alpha-quartz SiO2 in P3221, trigonal, pair made of O-site F and a Si vacancy defect, in its lowest form at each charge
functional: DD-r2SCAN
remark: the supercell may bias an open shell's anisotropy; not checked against measurements
P_min (q = 0), lowest principal value of the elastic dipole tensor Pij (P > 0 for expansion): -15.8 eV
P2 (q = 0), elastic dipole tensor eigenvalue with P1 ≤ P2 ≤ P3 (positive for expansion): 5.4 eV
largest principal value of the elastic dipole tensor in charge state 0 (positive for lattice expansion): 8.3 eV

baddeleyite (ZrO2), interstitial Ca atom, in the lowest form on its migration path
functional: DFT-PBEsol
remark: a rival form or path lies close; not checked against measurements
lowest of the three principal elastic dipole components, charge +2, Fermi level pinned to the VBM (positive = lattice dilation): 7.2 eV
intermediate principal value of the elastic dipole tensor (positive = expansive) for charge state +2, Fermi level at the VBM: 18.8 eV
largest elastic dipole eigenvalue at charge +2, Fermi energy at the valence-band maximum (positive if the lattice expands): 22.3 eV

4H-SiC in P63mc, interstitial C next to interstitial O, in its lowest form at each charge
functional: DFT-r2SCAN
remark: not checked against measurements
lowest of the three principal elastic dipole components, charge +1, Fermi level pinned to the VBM (positive = lattice dilation): 10.4 eV
intermediate principal value of the elastic dipole tensor (positive = expansive) for charge state +1, Fermi level at the VBM: 16.5 eV
largest elastic dipole eigenvalue at charge +1, Fermi energy at the valence-band maximum (positive if the lattice expands): 52.9 eV

wurtzite AlN, pair made of Al-site Mg and an Al vacancy defect, in its lowest form at each charge
functional: DFT-r2SCAN
remark: the spin is unsure; not checked against measurements
lowest of the three principal elastic dipole components, charge -1, Fermi level pinned to the VBM (positive = lattice dilation): 3.6 eV
intermediate principal value of the elastic dipole tensor (positive = expansive) for charge state -1, Fermi level at the VBM: 15.6 eV
largest elastic dipole eigenvalue at charge -1, Fermi energy at the valence-band maximum (positive if the lattice expands): 15.9 eV

diamond cubic Si in Fd-3m, cubic, interstitial As atom, in its lowest form at each charge
functional: DFT-r2SCAN
P_min (q = 0), lowest principal value of the elastic dipole tensor Pij (P > 0 for expansion): 3.6 eV
P2 (q = 0), elastic dipole tensor eigenvalue with P1 ≤ P2 ≤ P3 (positive for expansion): 8.0 eV
largest principal value of the elastic dipole tensor in charge state 0 (positive for lattice expansion): 24.0 eV

wurtzite GaN in P63mc, hexagonal, N-site P, in its lowest form at each charge
functional: DD-r2SCAN
remark: not checked against measurements
lowest of the three principal elastic dipole components, charge +1, Fermi level pinned to the VBM (positive = lattice dilation): 14.4 eV
intermediate principal value of the elastic dipole tensor (positive = expansive) for charge state +1, Fermi level at the VBM: 20.0 eV
largest elastic dipole eigenvalue at charge +1, Fermi energy at the valence-band maximum (positive if the lattice expands): 21.6 eV

HfO2 in Pca21, orthorhombic, interstitial Cu atom, in the lowest form on its migration path
functional: DFT-PBEsol
remark: not checked against measurements
lowest of the three principal elastic dipole components, charge +1, Fermi level pinned to the VBM (positive = lattice dilation): 9.5 eV
intermediate principal value of the elastic dipole tensor (positive = expansive) for charge state +1, Fermi level at the VBM: 10.2 eV
largest elastic dipole eigenvalue at charge +1, Fermi energy at the valence-band maximum (positive if the lattice expands): 15.4 eV

wurtzite ZnO, Zn-site Zr, in its lowest form at each charge
functional: DFT-r2SCAN
remark: not checked against measurements
lowest of the three principal elastic dipole components, charge +2, Fermi level pinned to the VBM (positive = lattice dilation): 9.0 eV
intermediate principal value of the elastic dipole tensor (positive = expansive) for charge state +2, Fermi level at the VBM: 14.2 eV
largest elastic dipole eigenvalue at charge +2, Fermi energy at the valence-band maximum (positive if the lattice expands): 14.2 eV